Within vdW-DF-C09, orthorhombic SnGeO4 (Cmmm) (-1.2% (100) biaxial strain) is found to have a hole mass (harmonic mean over directions) of 1.341 m_e.
Within r²SCAN+D3(BJ), monoclinic C2H6Zn (P2_1/c) (at 2 gigapascals) (remark: doubtful) is found to have a hole mass (harmonic mean over directions) of 1.816 m_e.
Within r2SCAN, monoclinic YScSe2O6F2 (Pm) (+0.8% (010) biaxial strain) (remark: doubtful) is found to have a hole mass (harmonic mean over directions) of 2.140 m_e.
Within r2SCAN, Ba3SrNb2O9 (P-3m1) (+2.4% uniaxial strain along [11-20], other dimensions held) (remark: doubtful) is found to have a hole mass (harmonic mean over directions) of 1.881 m_e.
tetragonal InAl4AsSb4 (I-4) (at 1 gigapascals) was studied in TASK, where its hole mass (harmonic mean over directions) equals 0.233 m_e.
Within PBEsol, YNiSb (F-43m) (+1.6% biaxial strain in the (001) plane, other dimensions held) (remark: doubtful: the gap is so narrow that the bands may be inverted) is found to have a hole mass (harmonic mean over directions) of 0.245 m_e.
rhombohedral CrGaB2O6 (R-3) was studied in WC (remark: doubtful), where its hole mass (harmonic mean over directions) equals 3.913 m_e.
Within AM05, CsPbInBr5Cl (P1) (at 3 GPa) is found to have a hole mass (harmonic mean over directions) of 1.294 m_e.